Calculated properties

Crystal	Space group	Functional	Mixing energy relative to Ag8Ge and Ag8Si in the I4/mmm structure [meV/atom]
Ag16SiGe	C2/m	r2SCAN	0.294